Within r2SCAN, ZrCoIrAl (space group F4̄3m, cubic) is found to have a reflectance (450 nm) of 47 %, a reflectance (550 nm) of 45 %, a reflectance (633 nm) of 42 % and a reflectance (650 nm) of 42 %.
Within r2SCAN, CaIrPtSi2 (space group I-4m2) is found to have a reflectance (450 nm) of 37 %, a reflectance (550 nm) of 51 %, a reflectance (633 nm) of 57 % and a reflectance (650 nm) of 57 %.
Pd₄Cu₂Zn₃ (space group P3̄m1, trigonal) was studied in r2SCAN, where its reflectance (450 nm) equals 57 %, its reflectance (550 nm) equals 63 %, its reflectance (633 nm) equals 68 % and its reflectance (650 nm) equals 69 %.
Zr₅Ni (space group Cm, monoclinic) was studied in r2SCAN, where its reflectance (450 nm) equals 55 %, its reflectance (550 nm) equals 58 %, its reflectance (633 nm) equals 60 % and its reflectance (650 nm) equals 61 %.
Within r2SCAN, WMn2B4 (space group Immm) is found to have a reflectance (450 nm) of 52 %, a reflectance (550 nm) of 54 %, a reflectance (633 nm) of 54 % and a reflectance (650 nm) of 54 %.
Within r2SCAN, Ti₅FeIr₄ (space group P4/mmm, tetragonal) is found to have a reflectance (450 nm) of 52 %, a reflectance (550 nm) of 55 %, a reflectance (633 nm) of 53 % and a reflectance (650 nm) of 53 %.
Y₈Ga₃Te₄S (space group R3̄m, rhombohedral) was studied in r2SCAN+rVV10, where its reflectance (450 nm) equals 33 %, its reflectance (550 nm) equals 31 %, its reflectance (633 nm) equals 34 % and its reflectance (650 nm) equals 35 %.
Mn2VSi (space group Fm-3m) was studied in r2SCAN, where its reflectance (450 nm) equals 64 %, its reflectance (550 nm) equals 58 %, its reflectance (633 nm) equals 58 % and its reflectance (650 nm) equals 58 %.
Within r2SCAN, Sc2Mg3 (space group R-3m) is found to have a reflectance (450 nm) of 65 %, a reflectance (550 nm) of 69 %, a reflectance (633 nm) of 71 % and a reflectance (650 nm) of 71 %.
LaTe (space group P6₃/mmc, hexagonal) was studied in r2SCAN+rVV10, where its reflectance (450 nm) equals 23 %, its reflectance (550 nm) equals 16 %, its reflectance (633 nm) equals 15 % and its reflectance (650 nm) equals 15 %.
Within r2SCAN, BaCaMgIn (space group F4̄3m, cubic) is found to have a reflectance (450 nm) of 60 %, a reflectance (550 nm) of 63 %, a reflectance (633 nm) of 58 % and a reflectance (650 nm) of 58 %.
Within r2SCAN, Ni₉CuGa₂ (space group P4/mmm, tetragonal) is found to have a reflectance (450 nm) of 62 %, a reflectance (550 nm) of 65 %, a reflectance (633 nm) of 65 % and a reflectance (650 nm) of 65 %.